First-principles data

rev-vdW-DF2 run on reaction ScI3* + Al* → ScI2* + AlI* on Al/Sc-terminated Al3Sc(111) precovered with 16.4 Al per nm², 1.16 nm² cell (remark: the surface itself rearranges) finished: length of the breaking Sc-I bond in the transition state = 4.45 angstrom, d_TS(I-Al), forming bond = 3.22 angstrom, magnitude of the imaginary vibrational wavenumber at the saddle point, slab kept rigid = 36 cm⁻¹, transition-state net Bader charge of the adsorbate = -0.42 e, ΔZPE‡ (forward) = 0.00 eV